Computed values

r2SCAN+SOC predicts that a neutral Zr vacancy (next to 8 Au and 4 Zr) in Zr3Au2In in P4/mmm (24-atom cell, from the pure elements) (remark: doubtful: it includes the strain energy of another functional's geometry) has a defect formation energy of 2.12 eV. BEEF-vdW gives a neutral Ge-site vacancy (VGe) (4-fold site) in Ru$_{3}$Ge$_{7}$ in No. 229 (40-atom cell, Ge-rich) (remark: doubtful: it includes the strain energy of another functional's geometry) a defect formation energy of 1.83 eV. DFT-HSE06 predicts that a neutral Cu vacancy in CaCu2Zn3 in P6/mmm (36-atom cell, from the pure elements) (remark: doubtful: it includes the strain energy of another functional's geometry) has a defect formation energy of 0.72 eV. DFT-r2SCAN gives a neutral Al-on-Y antisite (AlY) (next to 16 Al) in Y$_{2}$CuAl$_{7}$ in No. 99 (30-atom cell, from the pure elements) a defect formation energy of 3.15 eV. DFT-PBEsol predicts that a neutral Ca vacancy in CaTiNbIr2 in I-4m2 (25-atom cell, from the pure elements) has a defect formation energy of 3.75 eV. DFT-r2SCAN gives a neutral Ga-site vacancy (VGa) in orthorhombic Ga$_{2}$Se$_{3}$ (45-atom cell, Se-rich) a defect formation energy of 1.86 eV. DFT-HSE06 gives neutral O in an interstitial position (O$_\text{i}$) in Mg$_{14}$GaSn in No. 123 (32-atom cell, from the pure elements) (remark: doubtful: it includes the strain energy of another functional's geometry) a defect formation energy of -3.86 eV. r2SCAN+SOC gives neutral interstitial C (C$_\text{i}$) in Hf$_{6}$TiC$_{7}$ in No. 166 (42-atom cell, from the pure elements) (remark: doubtful: it includes the strain energy of another functional's geometry) a defect formation energy of 2.79 eV. r2SCAN+D3(BJ) predicts that a neutral P-site vacancy (VP) in In$_{4}$PAs$_{2}$Sb in No. 115 (32-atom cell, from the pure elements) has a defect formation energy of 2.81 eV. DFT-PBEsol gives a neutral Cu-site vacancy (VCu) in TaCuAl$_{6}$ in No. 123 (32-atom cell, from the pure elements) a defect formation energy of 1.07 eV. DFT-PBEsol predicts that a neutral Ge-on-Co antisite (GeCo) (next to 1 Co, 6 Ge and 4 Ni) in Co$_{5}$Ni$_{2}$Ge$_{4}$ in No. 156 (33-atom cell, from the pure elements) has a defect formation energy of -0.16 eV. DFT-PBEsol gives a neutral Pd-site vacancy (VPd) (site 1 of 2) in PtPd$_{3}$ in No. 139 (32-atom cell, Pd-rich) a defect formation energy of 1.46 eV. BEEF-vdW gives a neutral Ge-site vacancy (VGe) in CrRuFeGe in No. 160 (32-atom cell, from the pure elements) (remark: doubtful: it includes the strain energy of another functional's geometry) a defect formation energy of 0.15 eV. SevenNet-0 (machine-learned potential) gives a neutral C-on-B antisite in MgB2C2 in Pnnm (60-atom cell, from the pure elements) a defect formation energy of 1.09 eV. DFT-r2SCAN predicts that a neutral Ir-on-Ag antisite (IrAg) in Ru$_{6}$IrAg in No. 123 (32-atom cell, from the pure elements) has a defect formation energy of -2.38 eV. r2SCAN+rVV10 predicts that a neutral Ir-on-Cu antisite (IrCu) in IrNiCu$_{2}$Al$_{4}$ in No. 35 (32-atom cell, from the pure elements) has a defect formation energy of -1.42 eV. DFT-r2SCAN predicts that a neutral Ge-on-Zn antisite (4-fold site) in Zn4SnGeO8 in C2/m (28-atom cell, from the pure elements) has a defect formation energy of 2.76 eV. DFT-PBEsol gives a neutral In-on-Y antisite in YInGeS4 in P21 (28-atom cell, from the pure elements) a defect formation energy of 4.29 eV. DFT (LDA) predicts that neutral interstitial Ca (Ca$_\text{i}$) in SrCaGa$_{4}$O$_{8}$ in No. 44 (28-atom cell, from the pure elements) (remark: doubtful: it includes the strain energy of another functional's geometry) has a defect formation energy of -2.04 eV. DFT-r2SCAN predicts that a neutral Se-site vacancy (VSe) (site 2 of 8) in MgZnSe$_{2}$ in No. 8 (32-atom cell, from the pure elements) has a defect formation energy of 4.16 eV. DFT-PBEsol gives a neutral Zn-on-Cd antisite (ZnCd) in a sheet of CdZn$_{2}$Se$_{3}$ (36-atom cell, from the pure elements) a defect formation energy of -0.33 eV. MACE-MPA-0 (machine-learned potential) gives neutral H in an interstitial position (H$_\text{i}$) in CdZn$_{7}$S$_{7}$Se in No. 6 (32-atom cell, from the pure elements) a defect formation energy of 0.98 eV. PET-OMat-S (machine-learned potential) predicts that a neutral S-site vacancy (VS) (next to 4 In) in MgSnIn$_{4}$S$_{8}$ in No. 160 (28-atom cell, from the pure elements) has a defect formation energy of 1.74 eV. r2SCAN+D3(BJ) predicts that a neutral Pd-on-Ag antisite (PdAg) (next to 2 Ag, 8 Pd and 2 Sn) in Pd$_{6}$Ag$_{5}$Sn in No. 10 (24-atom cell, from the pure elements) has a defect formation energy of 0.01 eV.